hexagonal MoTiN2 (P-6m2, no. 187) / PET-OMat-S (machine-learned potential) / isotropic shear modulus μ (Hill approximation) 182.2 GPa / Young's modulus E in the Hill approximation 454.1 GPa / highest Γ-point phonon frequency of the simulation cell 613.8 cm^-1 / total energy with respect to the P63/mmc-ordered phase 2.744 meV atom⁻¹ / Poisson's ratio (Hill) 0.246 / polycrystalline longitudinal sound velocity 8.682 km/s